DFT results

## Rb3ScSb2Se6 [C2/m]
r2SCAN+rVV10 results
nearest-neighbour Sc–Se distance: 2.75 Å
nearest-neighbour Sb–Se distance: 2.88 Å
nearest-neighbour Rb–Se distance: 3.36 Å

## CaNiH₄ [Cmcm]
r2SCAN results
magnetic moment: 0.00 μ_B/atom